Relaxed structures from a DFT study of interstitial F at the Si core of the Lomer edge dislocation in SiC (F-43m)

They can include metastable forms and reference structures, such as a clean host or a free molecule. Learned potentials proposed many of the starting structures, and made any amorphous part.

The defect in the dipole's cell (C280FSi280, charge -1), relaxed in r2SCAN:
561
Lattice="15.3561 -15.482 -1.5404 15.3562 15.482 1.5401 0 0 12.3218" pbc="T T T"
Si 15.299 -13.819 0.001
C 16.953 -12.72 0.003
C 13.907 -12.648 0.001
Si 15.748 -9.395 0.002
Si 18.827 -9.443 0.002
Si 12.737 -9.317 0.001
Si 9.728 -9.206 0.001
C 20.432 -8.359 0.001
C 14.276 -8.263 0.001
C 17.314 -8.307 0.002
C 8.186 -8.19 0.001
C 11.269 -8.204 0.001
Si 6.646 -5.164 0
Si 9.735 -5.164 0
Si 12.75 -5.073 0.001
Si 15.748 -4.995 0.002
Si 18.83 -4.956 0.002
Si 21.966 -4.889 0.001
Si 25.113 -4.887 0
C 8.19 -4.177 0
C 5.174 -4.057 0
C 11.205 -4.056 0
C 14.179 -3.911 0.001
C 17.228 -3.866 0.001
C 20.346 -3.797 0.001
C 26.74 -3.793 0
C 23.542 -3.698 0
Si 6.729 -1.099 0
Si 9.679 -1.106 0
Si 4.07 -0.679 0
Si 12.314 -0.688 0
Si 1.083 -0.584 0.001
Si 15.297 -0.592 0.001
Si 18.371 -0.524 0.001
Si 28.712 -0.517 0
Si 21.553 -0.371 0.001
Si 25.527 -0.368 0
F 8.194 -0.232 -0.002
C 15.057 -14.905 1.541
Si 14.07 -11.561 1.542
Si 17.118 -11.627 1.543
C 18.755 -10.562 1.543
C 15.66 -10.487 1.542
C 12.673 -10.371 1.541
Si 8.188 -7.181 1.541
Si 11.276 -7.184 1.541
Si 14.293 -7.194 1.542
Si 17.331 -7.193 1.542
Si 20.438 -7.206 1.542
Si 23.541 -7.212 1.54
C 6.64 -6.171 1.541
C 9.735 -6.171 1.541
C 12.78 -6.116 1.542
C 15.794 -6.086 1.542
C 18.872 -6.081 1.542
C 21.99 -6.043 1.541
Si 8.192 -3.169 1.523
Si 5.228 -3.026 1.548
Si 11.155 -3.024 1.548
Si 14.071 -2.827 1.546
Si 17.114 -2.76 1.542
Si 20.262 -2.668 1.542
Si 26.82 -2.669 1.54
Si 23.537 -2.54 1.541
C 6.767 -2.041 1.533
C 9.613 -2.041 1.537
C 3.908 -1.765 1.544
C 12.478 -1.769 1.546
C 15.491 -1.676 1.541
C 18.577 -1.616 1.542
C 28.516 -1.613 1.54
C 21.779 -1.483 1.541
C 25.309 -1.481 1.54
Si 6.187 1.433 1.548
Si 10.195 1.435 1.542
Si 3.021 1.6 1.543
Si 13.354 1.602 1.542
Si 16.427 1.664 1.54
Si 19.44 1.759 1.541
Si 27.641 1.759 1.541
Si 22.252 2.084 1.541
Si 24.829 2.085 1.54
C 8.181 2.404 1.535
C 4.757 2.658 1.542
C 11.62 2.662 1.541
C 14.778 2.763 1.54
C 17.822 2.834 1.542
C 20.702 3.051 1.541
C 26.382 3.051 1.541
C 23.541 3.323 1.541
Si 6.62 5.941 1.541
Si 9.75 5.94 1.539
Si 12.901 6.04 1.54
Si 15.981 6.087 1.541
Si 18.991 6.164 1.541
Si 22.001 6.276 1.541
C 8.187 7.103 1.54
C 11.297 7.125 1.54
C 14.416 7.179 1.54
C 17.454 7.221 1.541
C 20.46 7.279 1.541
Si 18.986 10.408 1.54
Si 12.898 10.529 1.54
Si 15.987 10.49 1.541
C 14.506 11.62 1.54
C 17.557 11.573 1.541
Si 15.308 -13.819 3.081
C 16.964 -12.724 3.081
C 13.912 -12.65 3.082
Si 15.748 -9.395 3.082
Si 18.829 -9.443 3.083
Si 12.738 -9.317 3.082
Si 9.728 -9.206 3.081
C 20.433 -8.359 3.082
C 14.276 -8.263 3.082
C 17.315 -8.307 3.083
C 8.186 -8.19 3.081
C 11.269 -8.203 3.082
Si 6.652 -5.156 3.079
Si 9.728 -5.155 3.079
Si 12.748 -5.072 3.083
Si 15.746 -4.994 3.083
Si 18.829 -4.956 3.083
Si 21.966 -4.889 3.082
Si 25.113 -4.887 3.081
C 8.189 -4.157 3.07
C 5.176 -4.055 3.084
C 11.203 -4.056 3.084
C 14.178 -3.912 3.084
C 17.226 -3.865 3.083
C 20.346 -3.797 3.082
C 26.741 -3.793 3.081
C 23.542 -3.698 3.081
Si 7.037 -1.028 3.091
Si 9.345 -1.026 3.092
Si 4.161 -0.678 3.086
Si 12.227 -0.683 3.085
Si 1.11 -0.584 3.081
Si 15.267 -0.591 3.081
Si 18.364 -0.524 3.082
Si 28.722 -0.517 3.081
Si 21.551 -0.372 3.081
Si 25.529 -0.369 3.081
C 5.882 0.371 3.084
C 10.494 0.375 3.082
C 2.787 0.514 3.081
C 13.591 0.517 3.08
C 16.672 0.577 3.081
C 19.763 0.675 3.081
C 27.321 0.675 3.081
C 22.722 1.068 3.081
C 24.36 1.069 3.081
Si 8.185 3.573 3.077
Si 4.902 3.766 3.084
Si 11.475 3.764 3.082
Si 14.611 3.85 3.081
Si 17.657 3.916 3.081
Si 20.606 4.099 3.082
Si 26.475 4.102 3.081
Si 23.541 4.287 3.081
C 6.593 4.777 3.08
C 9.778 4.776 3.078
C 12.973 4.925 3.081
C 16.067 4.997 3.081
C 19.053 5.112 3.082
C 22.012 5.273 3.081
C 25.071 5.273 3.081
Si 11.29 8.274 3.08
Si 14.399 8.287 3.081
Si 17.438 8.286 3.081
Si 20.456 8.296 3.082
C 9.739 9.441 3.08
C 12.858 9.405 3.081
C 15.938 9.4 3.081
C 18.951 9.367 3.082
Si 14.618 12.72 3.082
Si 17.667 12.653 3.084
C 16.249 13.809 3.081
C 15.061 -14.905 4.621
Si 14.071 -11.561 4.622
Si 17.121 -11.629 4.622
C 18.758 -10.564 4.622
C 15.662 -10.489 4.622
C 12.674 -10.371 4.622
Si 8.188 -7.179 4.62
Si 11.273 -7.181 4.621
Si 14.292 -7.193 4.622
Si 17.331 -7.193 4.623
Si 20.438 -7.206 4.622
Si 23.542 -7.212 4.621
C 6.642 -6.167 4.619
C 9.732 -6.167 4.619
C 12.779 -6.116 4.622
C 15.793 -6.086 4.623
C 18.872 -6.081 4.622
C 21.989 -6.043 4.622
Si 8.191 -3.166 4.62
Si 5.246 -3.012 4.624
Si 11.135 -3.01 4.625
Si 14.056 -2.82 4.622
Si 17.107 -2.758 4.623
Si 20.26 -2.668 4.622
Si 26.822 -2.669 4.621
Si 23.537 -2.54 4.621
C 6.77 -2.046 4.62
C 9.609 -2.045 4.62
C 3.923 -1.759 4.623
C 12.459 -1.761 4.622
C 15.479 -1.674 4.622
C 18.571 -1.616 4.622
C 28.521 -1.612 4.621
C 21.777 -1.483 4.622
C 25.311 -1.481 4.621
Si 6.233 1.441 4.623
Si 10.147 1.442 4.624
Si 3.042 1.6 4.622
Si 13.333 1.603 4.62
Si 16.419 1.665 4.622
Si 19.436 1.759 4.621
Si 27.645 1.759 4.621
Si 22.252 2.084 4.622
Si 24.83 2.085 4.621
C 8.184 2.404 4.62
C 4.775 2.653 4.621
C 11.6 2.656 4.619
C 14.767 2.76 4.621
C 17.817 2.833 4.621
C 20.7 3.05 4.622
C 26.383 3.05 4.621
C 23.541 3.323 4.621
Si 6.621 5.941 4.621
Si 9.749 5.941 4.62
Si 12.9 6.04 4.621
Si 15.98 6.087 4.621
Si 18.991 6.164 4.622
Si 22.001 6.276 4.622
C 8.186 7.104 4.621
C 11.296 7.125 4.62
C 14.415 7.179 4.621
C 17.454 7.221 4.622
C 20.46 7.279 4.622
Si 18.989 10.41 4.623
Si 12.9 10.529 4.621
Si 15.988 10.49 4.622
C 14.507 11.62 4.622
C 17.558 11.574 4.623
Si 15.308 -13.819 6.161
C 16.963 -12.724 6.162
C 13.912 -12.65 6.162
Si 15.748 -9.395 6.162
Si 18.828 -9.443 6.161
Si 12.736 -9.316 6.161
Si 9.727 -9.205 6.161
C 20.433 -8.359 6.162
C 14.276 -8.263 6.161
C 17.315 -8.308 6.162
C 8.186 -8.189 6.161
C 11.267 -8.202 6.161
Si 6.65 -5.155 6.161
Si 9.729 -5.155 6.161
Si 12.743 -5.069 6.162
Si 15.743 -4.992 6.162
Si 18.827 -4.955 6.162
Si 21.965 -4.889 6.162
Si 25.113 -4.887 6.161
C 8.189 -4.169 6.161
C 5.176 -4.055 6.161
C 11.201 -4.055 6.161
C 14.173 -3.908 6.162
C 17.224 -3.864 6.162
C 20.344 -3.796 6.162
C 26.742 -3.793 6.161
C 23.542 -3.698 6.161
Si 7.04 -1.032 6.16
Si 9.345 -1.032 6.161
Si 4.171 -0.673 6.161
Si 12.212 -0.677 6.162
Si 1.117 -0.582 6.161
Si 15.263 -0.588 6.162
Si 18.36 -0.523 6.162
Si 28.724 -0.517 6.161
Si 21.55 -0.372 6.162
Si 25.53 -0.368 6.161
C 5.893 0.377 6.162
C 10.485 0.378 6.161
C 2.793 0.515 6.162
C 13.583 0.518 6.16
C 16.669 0.578 6.161
C 19.761 0.674 6.162
C 27.323 0.675 6.162
C 22.722 1.068 6.161
C 24.36 1.069 6.161
Si 8.188 3.578 6.161
Si 4.906 3.763 6.162
Si 11.469 3.761 6.16
Si 14.609 3.849 6.161
Si 17.655 3.916 6.162
Si 20.606 4.099 6.162
Si 26.476 4.101 6.161
Si 23.541 4.287 6.161
C 6.594 4.778 6.161
C 9.777 4.778 6.16
C 12.97 4.922 6.16
C 16.066 4.996 6.161
C 19.052 5.111 6.162
C 22.012 5.272 6.162
C 25.071 5.272 6.161
Si 11.29 8.274 6.161
Si 14.4 8.287 6.161
Si 17.44 8.287 6.162
Si 20.458 8.299 6.161
C 9.739 9.441 6.161
C 12.858 9.405 6.161
C 15.939 9.4 6.162
C 18.952 9.368 6.162
Si 14.624 12.722 6.161
Si 17.68 12.66 6.163
C 16.259 13.811 6.161
C 15.057 -14.905 7.702
Si 14.07 -11.561 7.701
Si 17.117 -11.627 7.7
C 18.755 -10.562 7.702
C 15.659 -10.487 7.701
C 12.673 -10.371 7.701
Si 8.188 -7.179 7.702
Si 11.273 -7.181 7.702
Si 14.292 -7.193 7.702
Si 17.331 -7.193 7.702
Si 20.438 -7.206 7.702
Si 23.541 -7.212 7.701
C 6.642 -6.167 7.703
C 9.732 -6.167 7.703
C 12.779 -6.116 7.701
C 15.793 -6.086 7.701
C 18.872 -6.081 7.702
C 21.989 -6.043 7.702
Si 8.191 -3.167 7.702
Si 5.247 -3.011 7.698
Si 11.135 -3.01 7.698
Si 14.056 -2.82 7.702
Si 17.107 -2.758 7.702
Si 20.26 -2.668 7.703
Si 26.822 -2.669 7.701
Si 23.537 -2.54 7.702
C 6.77 -2.045 7.701
C 9.609 -2.046 7.702
C 3.923 -1.759 7.7
C 12.458 -1.761 7.701
C 15.479 -1.674 7.701
C 18.571 -1.615 7.702
C 28.521 -1.612 7.701
C 21.777 -1.483 7.702
C 25.311 -1.481 7.701
Si 6.234 1.441 7.7
Si 10.146 1.442 7.698
Si 3.042 1.6 7.701
Si 13.333 1.603 7.701
Si 16.418 1.665 7.702
Si 19.436 1.759 7.702
Si 27.645 1.759 7.701
Si 22.251 2.084 7.702
Si 24.829 2.085 7.701
C 8.184 2.404 7.702
C 4.775 2.653 7.703
C 11.599 2.656 7.7
C 14.767 2.76 7.7
C 17.817 2.832 7.702
C 20.701 3.05 7.702
C 26.383 3.05 7.701
C 23.541 3.323 7.702
Si 6.621 5.941 7.702
Si 9.749 5.941 7.701
Si 12.9 6.04 7.7
Si 15.981 6.087 7.701
Si 18.992 6.165 7.701
Si 22.001 6.277 7.702
C 8.187 7.104 7.702
C 11.296 7.125 7.701
C 14.415 7.179 7.7
C 17.454 7.221 7.701
C 20.462 7.281 7.702
Si 18.992 10.412 7.701
Si 12.901 10.53 7.701
Si 15.991 10.492 7.701
C 14.51 11.621 7.701
C 17.561 11.576 7.702
Si 15.298 -13.819 9.241
C 16.953 -12.721 9.241
C 13.907 -12.648 9.242
Si 15.748 -9.395 9.242
Si 18.828 -9.443 9.242
Si 12.737 -9.317 9.241
Si 9.728 -9.206 9.241
C 20.432 -8.359 9.242
C 14.276 -8.263 9.242
C 17.314 -8.307 9.242
C 8.186 -8.19 9.241
C 11.268 -8.203 9.241
Si 6.652 -5.156 9.244
Si 9.728 -5.155 9.244
Si 12.748 -5.072 9.241
Si 15.746 -4.994 9.241
Si 18.829 -4.956 9.242
Si 21.966 -4.889 9.242
Si 25.113 -4.887 9.241
C 5.176 -4.055 9.239
C 11.203 -4.057 9.239
C 14.177 -3.912 9.24
C 17.226 -3.865 9.242
C 20.345 -3.797 9.242
C 26.741 -3.793 9.241
C 23.542 -3.698 9.242
Si 7.039 -1.027 9.229
Si 9.346 -1.027 9.229
Si 4.162 -0.677 9.238
Si 12.227 -0.683 9.238
Si 1.11 -0.584 9.241
Si 15.267 -0.591 9.242
Si 18.364 -0.524 9.243
Si 28.722 -0.517 9.242
Si 21.551 -0.372 9.242
Si 25.529 -0.369 9.241
C 5.881 0.371 9.239
C 10.493 0.376 9.24
C 2.787 0.514 9.242
C 13.591 0.517 9.241
C 16.672 0.577 9.242
C 19.763 0.675 9.242
C 27.321 0.675 9.242
C 22.722 1.068 9.242
C 24.36 1.069 9.241
Si 8.185 3.574 9.244
Si 4.902 3.766 9.24
Si 11.475 3.764 9.238
Si 14.611 3.85 9.24
Si 17.657 3.916 9.241
Si 20.606 4.099 9.242
Si 26.475 4.102 9.241
Si 23.541 4.287 9.242
C 6.592 4.777 9.243
C 9.778 4.776 9.242
C 12.973 4.925 9.239
C 16.068 4.997 9.24
C 19.054 5.112 9.241
C 22.012 5.273 9.241
C 25.071 5.273 9.241
Si 11.29 8.274 9.241
Si 14.399 8.287 9.241
Si 17.44 8.286 9.241
Si 20.458 8.299 9.242
C 9.74 9.441 9.241
C 12.859 9.405 9.241
C 15.939 9.4 9.241
C 18.952 9.368 9.241
Si 14.625 12.722 9.241
Si 17.68 12.66 9.24
C 16.259 13.811 9.241
C 8.189 -4.157 9.253
C 15.037 -14.905 10.782
Si 14.068 -11.561 10.782
Si 17.116 -11.627 10.783
C 18.753 -10.561 10.783
C 15.658 -10.487 10.783
C 12.673 -10.37 10.782
Si 8.188 -7.181 10.781
Si 11.276 -7.184 10.782
Si 14.293 -7.194 10.782
Si 17.331 -7.193 10.783
Si 20.437 -7.206 10.782
Si 23.542 -7.212 10.782
C 6.64 -6.171 10.781
C 9.735 -6.172 10.781
C 12.78 -6.117 10.782
C 15.794 -6.086 10.783
C 18.872 -6.081 10.782
C 21.989 -6.043 10.782
Si 8.192 -3.168 10.799
Si 5.228 -3.026 10.774
Si 11.156 -3.024 10.775
Si 14.071 -2.827 10.778
Si 17.114 -2.76 10.783
Si 20.262 -2.668 10.782
Si 26.82 -2.669 10.781
Si 23.537 -2.54 10.782
C 6.768 -2.04 10.788
C 9.614 -2.041 10.785
C 3.908 -1.765 10.779
C 12.478 -1.768 10.776
C 15.491 -1.676 10.782
C 18.577 -1.617 10.782
C 28.516 -1.613 10.782
C 21.779 -1.484 10.782
C 25.309 -1.481 10.782
Si 6.185 1.433 10.775
Si 10.195 1.435 10.78
Si 3.021 1.6 10.781
Si 13.352 1.603 10.779
Si 16.428 1.664 10.783
Si 19.44 1.759 10.782
Si 27.641 1.759 10.782
Si 22.252 2.084 10.783
Si 24.829 2.085 10.782
C 8.181 2.405 10.786
C 4.755 2.658 10.782
C 11.621 2.662 10.777
C 14.778 2.763 10.781
C 17.822 2.834 10.781
C 20.702 3.051 10.783
C 26.381 3.051 10.781
C 23.541 3.323 10.782
Si 6.62 5.941 10.783
Si 9.751 5.941 10.782
Si 12.901 6.04 10.78
Si 15.981 6.087 10.781
Si 18.992 6.164 10.782
Si 22.001 6.276 10.782
C 8.186 7.103 10.782
C 11.297 7.125 10.781
C 14.416 7.179 10.781
C 17.454 7.221 10.781
C 20.461 7.279 10.782
Si 18.989 10.41 10.781
Si 12.9 10.529 10.781
Si 15.988 10.49 10.78
C 14.507 11.62 10.781
C 17.558 11.573 10.779
C 5.75 0.371 12.322
C 10.631 0.378 12.321
C 2.728 0.52 12.323
C 13.646 0.521 12.322
C 16.693 0.578 12.322
C 19.77 0.674 12.323
C 27.313 0.675 12.323
C 22.724 1.069 12.322
C 24.359 1.07 12.322
Si 8.187 3.574 12.322
Si 4.899 3.767 12.323
Si 11.476 3.764 12.321
Si 14.615 3.85 12.322
Si 17.657 3.916 12.322
Si 20.607 4.099 12.323
Si 26.475 4.102 12.322
Si 23.541 4.287 12.322
C 6.591 4.776 12.322
C 9.78 4.776 12.321
C 12.975 4.924 12.321
C 16.069 4.998 12.322
C 19.054 5.112 12.322
C 22.012 5.273 12.322
C 25.071 5.273 12.322
Si 11.29 8.274 12.322
Si 14.399 8.287 12.321
Si 17.438 8.286 12.322
Si 20.456 8.296 12.322
C 9.739 9.441 12.322
C 12.858 9.405 12.321
C 15.938 9.4 12.321
C 18.951 9.367 12.321
Si 14.618 12.72 12.321
Si 17.667 12.653 12.319
C 16.249 13.809 12.321
